At the scalar-relativistic r²SCAN level, a single gas-phase pair of neutral Zn and Se atoms (lowest electronic state found, classical scattering by the repulsive part of the potential, by centre-of-mass energy) (remark: not checked against measurements) shows a transport cross section at 100 eV of 3.66 Å², a transport cross section at 300 eV of 2.34 Å², a transport cross section at 1000 eV of 1.32 Å² and a transport cross section at 3000 eV of 0.678 Å².
According to scalar-relativistic PBE0, a single gas-phase pair of neutral Ag and I atoms (lowest electronic state found, classical scattering by the repulsive part of the potential, by centre-of-mass energy) (remark: not checked against measurements) has a transport cross section at 100 eV of 5.38 Å², a transport cross section at 300 eV of 3.57 Å², a transport cross section at 1000 eV of 2.03 Å² and a transport cross section at 3000 eV of 1.10 Å².
According to scalar-relativistic r²SCAN, a single gas-phase pair of neutral Y and Os atoms (lowest electronic state found, classical scattering by the repulsive part of the potential, by centre-of-mass energy) (remark: not checked against measurements) has a transport cross section at 100 eV of 4.77 Å², a transport cross section at 300 eV of 3.23 Å², a transport cross section at 1000 eV of 1.90 Å² and a transport cross section at 3000 eV of 1.06 Å².
At the scalar-relativistic CCSD(T) level, an isolated pair of neutral In and Sb atoms (lowest electronic state found, classical scattering by the repulsive part of the potential, by centre-of-mass energy) (remark: not checked against measurements; less sure, as one determinant describes the pair poorly) shows a transport cross section at 300 eV of 3.60 Å².
According to scalar-relativistic r²SCAN, an isolated pair of neutral Ca and Pt atoms (lowest electronic state found, classical scattering by the repulsive part of the potential, by centre-of-mass energy) (remark: not checked against measurements) has a transport cross section at 100 eV of 4.18 Å², a transport cross section at 300 eV of 2.69 Å², a transport cross section at 1000 eV of 1.52 Å² and a transport cross section at 3000 eV of 0.802 Å².
At the scalar-relativistic LDA level, a single gas-phase pair of neutral Tc and Bi atoms (lowest electronic state found, classical scattering by the repulsive part of the potential, by centre-of-mass energy) (remark: not checked against measurements) shows a transport cross section at 100 eV of 5.73 Å², a transport cross section at 300 eV of 3.72 Å², a transport cross section at 1000 eV of 2.12 Å² and a transport cross section at 3000 eV of 1.19 Å².
According to scalar-relativistic PBE0, an isolated pair of neutral S and Ti atoms (lowest electronic state found, classical scattering by the repulsive part of the potential, by centre-of-mass energy) (remark: not checked against measurements) has a transport cross section at 100 eV of 3.19 Å², a transport cross section at 300 eV of 1.90 Å², a transport cross section at 1000 eV of 0.884 Å² and a transport cross section at 3000 eV of 0.391 Å².
According to scalar-relativistic Hartree-Fock, a single gas-phase pair of neutral Ne and Sb atoms (lowest electronic state found, classical scattering by the repulsive part of the potential, by centre-of-mass energy) (remark: not checked against measurements) has a transport cross section at 100 eV of 3.48 Å², a transport cross section at 300 eV of 2.11 Å², a transport cross section at 1000 eV of 1.02 Å² and a transport cross section at 3000 eV of 0.479 Å².
At the scalar-relativistic ωB97M-V level, a single gas-phase pair of neutral Si and Te atoms (lowest electronic state found, classical scattering by the repulsive part of the potential, by centre-of-mass energy) (remark: not checked against measurements) shows a transport cross section at 100 eV of 4.16 Å², a transport cross section at 300 eV of 2.45 Å², a transport cross section at 1000 eV of 1.26 Å² and a transport cross section at 3000 eV of 0.598 Å².
At the scalar-relativistic r²SCAN level, an isolated pair of neutral As and Te atoms (lowest electronic state found, classical scattering by the repulsive part of the potential, by centre-of-mass energy) (remark: not checked against measurements) shows a transport cross section at 100 eV of 4.88 Å², a transport cross section at 300 eV of 3.07 Å², a transport cross section at 1000 eV of 1.72 Å² and a transport cross section at 3000 eV of 0.894 Å².
At the scalar-relativistic PBE0 level, a single gas-phase pair of neutral Sn and Lu atoms (lowest electronic state found, classical scattering by the repulsive part of the potential, by centre-of-mass energy) (remark: not checked against measurements) shows a transport cross section at 100 eV of 5.51 Å², a transport cross section at 300 eV of 3.51 Å², a transport cross section at 1000 eV of 2.01 Å² and a transport cross section at 3000 eV of 1.13 Å².
At the scalar-relativistic ωB97M-V level, a single gas-phase pair of neutral Ni and Y atoms (lowest electronic state found, classical scattering by the repulsive part of the potential, by centre-of-mass energy) (remark: not checked against measurements) shows a transport cross section at 100 eV of 3.66 Å², a transport cross section at 300 eV of 2.36 Å², a transport cross section at 1000 eV of 1.36 Å² and a transport cross section at 3000 eV of 0.713 Å².
At the scalar-relativistic MP2 level, an isolated pair of neutral Na and Cr atoms (lowest electronic state found, classical scattering by the repulsive part of the potential, by centre-of-mass energy) (remark: not checked against measurements; less sure, as one determinant describes the pair poorly) shows a transport cross section at 100 eV of 2.86 Å², a transport cross section at 300 eV of 1.51 Å², a transport cross section at 1000 eV of 0.692 Å² and a transport cross section at 3000 eV of 0.312 Å².
At the scalar-relativistic LDA level, an isolated pair of neutral Ti and W atoms (lowest electronic state found, classical scattering by the repulsive part of the potential, by centre-of-mass energy) (remark: not checked against measurements) shows a transport cross section at 100 eV of 3.82 Å², a transport cross section at 300 eV of 2.55 Å², a transport cross section at 1000 eV of 1.47 Å² and a transport cross section at 3000 eV of 0.793 Å².
At the scalar-relativistic CCSD(T) level, a single gas-phase pair of neutral Ne and Cs atoms (lowest electronic state found, classical scattering by the repulsive part of the potential, by centre-of-mass energy) (remark: not checked against measurements; the basis may hold a barely bound electron too tightly) shows a transport cross section at 3000 eV of 0.498 Å².
At the scalar-relativistic r²SCAN level, a single gas-phase pair of neutral Fe and Br atoms (lowest electronic state found, classical scattering by the repulsive part of the potential, by centre-of-mass energy) (remark: not checked against measurements) shows a transport cross section at 100 eV of 3.74 Å², a transport cross section at 300 eV of 2.35 Å², a transport cross section at 1000 eV of 1.27 Å² and a transport cross section at 3000 eV of 0.635 Å².
According to scalar-relativistic PBE0, a single gas-phase pair of neutral Y and In atoms (lowest electronic state found, classical scattering by the repulsive part of the potential, by centre-of-mass energy) (remark: not checked against measurements) has a transport cross section at 100 eV of 5.26 Å², a transport cross section at 300 eV of 3.25 Å², a transport cross section at 1000 eV of 1.82 Å² and a transport cross section at 3000 eV of 0.967 Å².
According to scalar-relativistic PBE0, a single gas-phase pair of neutral Ar and Pd atoms (lowest electronic state found, classical scattering by the repulsive part of the potential, by centre-of-mass energy) (remark: not checked against measurements) has a transport cross section at 100 eV of 3.87 Å², a transport cross section at 300 eV of 2.40 Å², a transport cross section at 1000 eV of 1.30 Å² and a transport cross section at 3000 eV of 0.638 Å².
According to scalar-relativistic PBE0, a single gas-phase pair of neutral Ni and Nb atoms (lowest electronic state found, classical scattering by the repulsive part of the potential, by centre-of-mass energy) (remark: not checked against measurements) has a transport cross section at 100 eV of 3.66 Å², a transport cross section at 300 eV of 2.37 Å², a transport cross section at 1000 eV of 1.36 Å² and a transport cross section at 3000 eV of 0.729 Å².
At the scalar-relativistic r²SCAN level, a single gas-phase pair of neutral B and Na atoms (lowest electronic state found, classical scattering by the repulsive part of the potential, by centre-of-mass energy) (remark: not checked against measurements) shows a transport cross section at 100 eV of 1.43 Å², a transport cross section at 300 eV of 0.721 Å², a transport cross section at 1000 eV of 0.272 Å² and a transport cross section at 3000 eV of 0.0877 Å².
At the scalar-relativistic CCSD(T) level, a single gas-phase pair of neutral C and V atoms (lowest electronic state found, classical scattering by the repulsive part of the potential, by centre-of-mass energy) (remark: not checked against measurements) shows a transport cross section at 100 eV of 1.86 Å², a transport cross section at 300 eV of 1.08 Å², a transport cross section at 1000 eV of 0.479 Å² and a transport cross section at 3000 eV of 0.191 Å².
According to scalar-relativistic Hartree-Fock, an isolated pair of neutral F and Ti atoms (lowest electronic state found, classical scattering by the repulsive part of the potential, by centre-of-mass energy) (remark: not checked against measurements) has a transport cross section at 100 eV of 2.21 Å², a transport cross section at 300 eV of 1.26 Å², a transport cross section at 1000 eV of 0.617 Å² and a transport cross section at 3000 eV of 0.255 Å².
At the scalar-relativistic PBE0 level, an isolated pair of neutral Zr and I atoms (lowest electronic state found, classical scattering by the repulsive part of the potential, by centre-of-mass energy) (remark: not checked against measurements) shows a transport cross section at 100 eV of 5.78 Å², a transport cross section at 300 eV of 3.55 Å², a transport cross section at 1000 eV of 1.91 Å² and a transport cross section at 3000 eV of 1.02 Å².
At the scalar-relativistic LDA level, a single gas-phase pair of neutral P and Sc atoms (lowest electronic state found, classical scattering by the repulsive part of the potential, by centre-of-mass energy) (remark: not checked against measurements) shows a transport cross section at 100 eV of 3.20 Å², a transport cross section at 300 eV of 1.88 Å², a transport cross section at 1000 eV of 0.834 Å² and a transport cross section at 3000 eV of 0.367 Å².